## Mo$_{6}$Pt$_{7}$ [#166]
EAM (force field) results
remark: doubtful: the cell is unstable against strain in DFT
elastic stiffness coefficient c$_{44}$: 70.64 GPa
Poisson's ratio (Hill): 0.348
longitudinal acoustic velocity (polycrystalline average): 4.665 km/s
v$_{t}$ (polycrystal): 2.251 km/s
elastic-constant Debye temperature T$_{D}$: 300.1 K

## WPt$_{4}$ [#87]
EAM (force field) results
elastic stiffness coefficient c$_{44}$: 52.90 GPa
Poisson's ratio (Hill): 0.420
longitudinal acoustic velocity (polycrystalline average): 3.648 km/s
v$_{t}$ (polycrystal): 1.353 km/s
elastic-constant Debye temperature T$_{D}$: 182.8 K